Simulation summary

| Formula | Space group | System | Method | Calculated energy gap [eV] |
|---|---|---|---|---|
| Hg2AgBSe4 | I-4 | - | revTPSS | 0.00 |
| BaAs2P | C2/m | (001) surface, 4.5 Å film | PBEsol | 0.31 |